At the r2SCAN level, the (10-13) Co3Ni2BeGe3 surface in P6_3/mmc, #194 shows a surface energy of 1.58 J/m².
According to r2SCAN, the (111) W31N48 surface in Amm2, #38 has a surface energy of 2.10 J/m².